Q: What does TASK give for interstitial oxygen near the interface between amorphous La₂O₃ and the underlying amorphous SiO₂ (on the a-La₂O₃ side, 1.8 Å from interface 1, bonds to La: 4 at charge +2, 4 at charge -2) (remark: one site in one model; includes a wider rearrangement of the stack; the defect moves or rebonds away from this site; not converged with the cell's size; the same calculation in HSE06 missed its lab check)?
A: The transition level above valence band of amorphous La2O3 (0/-2) is 0.89 eV.

Q: What does TASK give for O vacancy decorated with 2 H atoms near the amorphous La₂O₃/amorphous HfO₂ interface (0.5 Å into the a-HfO₂ from interface 1) (remark: one site in one model; a metastable level in HSE06; the glass itself may hold the carrier; the same calculation in HSE06 missed its lab check)?
A: The transition level above valence band of amorphous La2O3 (-1/-2) is 3.99 eV.